{"formula": "trigonal VCaTlCl6", "sg": "P312", "xc": "r²SCAN+U+rVV10", "ab-plane hole mass [m_0]": 2.8, "hole effective mass along the c axis [m_0]": 1.1}
{"formula": "Sc2Ag2Zn15", "sg": "R-3m", "xc": "r²SCAN", "imaginary part of the interband dielectric function at 3 eV": 22, "imaginary part of the interband dielectric function at 5 eV": 5.1}
{"formula": "Cs2Rb2KCuSb2", "sg": "R-3m", "xc": "r²SCAN+rVV10", "atomic volume [Å³/atom]": 39.8}
{"formula": "monoclinic AsOF", "sg": "Cc", "xc": "r²SCAN+rVV10", "incompressibility [GPa]": 17}
{"formula": "trigonal Cu2Mg2Sr3P4", "sg": "P-3m1", "xc": "r²SCAN", "incompressibility [GPa]": 65}
{"formula": "trigonal Sc3I7Br", "sg": "P3m1", "xc": "r²SCAN+rVV10", "distance between the nearest scandium and bromine atoms [Å]": 2.77, "distance between the nearest scandium and iodine atoms [Å]": 2.88}
{"formula": "monoclinic Zn6Au2Ti", "sg": "C2/m", "xc": "r²SCAN", "imaginary part of the interband dielectric function at 0.5 eV": 44, "imaginary part of the interband dielectric function at 0.75 eV": 56, "imaginary part of the interband dielectric function at 1 eV": 57, "imaginary part of the interband dielectric function at 1.25 eV": 36, "imaginary part of the interband dielectric function at 1.5 eV": 29, "imaginary part of the interband dielectric function at 2 eV": 29}
{"formula": "tetragonal Ga5PtRu4", "sg": "P4/mmm", "xc": "r²SCAN", "electronic DOS at the Fermi energy [per eV per atom]": 0.63}